When Al₅Sb₃Te₃ (Pmm2) is calculated with r²SCANh, the optical permittivity ε_opt is 8.04, the min ω_opt(Γ) is 37 1/cm and the highest zone-centre vibrational frequency including the LO shift is 368 1/cm.

When sodium indium tungstate (NaInW₂O₈) (P2/c) is calculated with DFT (r2SCAN), the optical permittivity ε_opt is 4.00, the min ω_opt(Γ) is 62 1/cm and the highest zone-centre vibrational frequency including the LO shift is 991 1/cm.

We ran r²SCANh on K₂Zn₆O₇ (P4₂/mnm) and found that its optical permittivity ε_opt is 3.61, its min ω_opt(Γ) is -47 1/cm and its highest zone-centre vibrational frequency including the LO shift is 769 1/cm.

When PbLa₂Te₄ (I-42d) is calculated with hybrid DFT (HSE06), the optical permittivity ε_opt is 11.98, the min ω_opt(Γ) is 10 1/cm and the highest zone-centre vibrational frequency including the LO shift is 158 1/cm.